DFT results

When Ti3CrMo2N6 in P-6, No. 174 is calculated with AM05 (remark: doubtful: it includes the strain energy of another functional's geometry), the alloy formation enthalpy from the P-6 parent compounds TiMoN2 and TiCrN2 is 7.786 meV atom⁻¹.